At the r²SCAN level, Ni2Cu5Ga [Pbam] shows a ⟨V_Bader⟩(Ni) of 11.6 Å^3, a ⟨V_Bader⟩(Cu) of 11.3 Å^3 and a ⟨V_Bader⟩(Ga) of 11.8 Å^3. According to r²SCAN+rVV10, triclinic C₁₈H₁₆O₃ [P1̄] has a ⟨V_Bader⟩(C) of 10.1 Å^3, a ⟨V_Bader⟩(H) of 6.2 Å^3 and a ⟨V_Bader⟩(O) of 16.6 Å^3. At the r²SCAN level, rhombohedral calcium zirconium tantalum nitride (Ca₃ZrTa₃N₈) [R3̄m] shows a ⟨V_Bader⟩(Ca) of 11.8 Å^3, a ⟨V_Bader⟩(Zr) of 10.2 Å^3, a ⟨V_Bader⟩(Ta) of 10.3 Å^3 and a ⟨V_Bader⟩(N) of 14.7 Å^3. At the r²SCAN level, 3c-Fe₇Se₈ shows a ⟨V_Bader⟩(Fe) of 11.3 Å^3 and a ⟨V_Bader⟩(Se) of 24.6 Å^3. At the r²SCAN+rVV10 level, orthorhombic rubidium potassium aluminum arsenide (RbK₂AlAs₂) [Ibam] shows a ⟨V_Bader⟩(Rb) of 30.7 Å^3, a ⟨V_Bader⟩(K) of 25.5 Å^3, a ⟨V_Bader⟩(Al) of 8.4 Å^3 and a ⟨V_Bader⟩(As) of 50.6 Å^3. At the r²SCAN level, monoclinic CaAg₂GeF₈ [P2/m] shows a ⟨V_Bader⟩(Ag) of 20.5 Å^3, a ⟨V_Bader⟩(Ca) of 12.7 Å^3, a ⟨V_Bader⟩(Ge) of 5.5 Å^3 and a ⟨V_Bader⟩(F) of 14.4 Å^3. At the r²SCAN level, orthorhombic La₃Mg₃In₈ intermetallic [Immm] shows a ⟨V_Bader⟩(La) of 26.3 Å^3, a ⟨V_Bader⟩(Mg) of 10.8 Å^3 and a ⟨V_Bader⟩(In) of 32.1 Å^3. According to r²SCAN, orthorhombic CaCuScTeSe₂ [Cmcm] has a ⟨V_Bader⟩(Ca) of 14.6 Å^3, a ⟨V_Bader⟩(Cu) of 14.3 Å^3, a ⟨V_Bader⟩(Sc) of 11.2 Å^3, a ⟨V_Bader⟩(Te) of 37.2 Å^3 and a ⟨V_Bader⟩(Se) of 32.9 Å^3. According to r²SCAN+rVV10, monoclinic Zn(O₂)F₂ [P2/c] has a ⟨V_Bader⟩(Zn) of 8.8 Å^3, a ⟨V_Bader⟩(O) of 15.0 Å^3 and a ⟨V_Bader⟩(F) of 14.0 Å^3. According to r²SCAN, orthorhombic zirconium niobium ruthenium boride (ZrNb₂Ru₅B₂) [Cmmm] has a ⟨V_Bader⟩(Zr) of 12.5 Å^3, a ⟨V_Bader⟩(Nb) of 12.7 Å^3, a ⟨V_Bader⟩(Ru) of 16.4 Å^3 and a ⟨V_Bader⟩(B) of 7.7 Å^3. At the r²SCAN level, monoclinic Mn₂Ga₂Sn intermetallic [C2/m] shows a ⟨V_Bader⟩(Mn) of 13.6 Å^3, a ⟨V_Bader⟩(Ga) of 19.3 Å^3 and a ⟨V_Bader⟩(Sn) of 23.7 Å^3. According to r²SCAN, tetragonal Sc₂MgAu intermetallic [P4/mmm] has a ⟨V_Bader⟩(Sc) of 13.9 Å^3, a ⟨V_Bader⟩(Mg) of 22.0 Å^3 and a ⟨V_Bader⟩(Au) of 33.9 Å^3. According to r²SCAN, tetragonal RuRhPt intermetallic [I4mm] has a ⟨V_Bader⟩(Ru) of 13.0 Å^3, a ⟨V_Bader⟩(Rh) of 13.6 Å^3 and a ⟨V_Bader⟩(Pt) of 15.8 Å^3. According to r²SCAN, cubic lanthanum tin carbide (La₆Sn₂C) [Fm3̄m] has a ⟨V_Bader⟩(La) of 27.4 Å^3, a ⟨V_Bader⟩(Sn) of 45.2 Å^3 and a ⟨V_Bader⟩(C) of 15.5 Å^3. At the r²SCAN level, hexagonal tantalum tungsten sulfide (Ta₄WS₈) [P6₃/mmc] shows a ⟨V_Bader⟩(W) of 14.2 Å^3, a ⟨V_Bader⟩(Ta) of 13.2 Å^3 and a ⟨V_Bader⟩(S) of 21.0 Å^3. According to r²SCAN, orthorhombic scandium cobalt arsenide (Sc₄CoAs) [Pnma] has a ⟨V_Bader⟩(Sc) of 13.2 Å^3, a ⟨V_Bader⟩(Co) of 32.0 Å^3 and a ⟨V_Bader⟩(As) of 31.8 Å^3.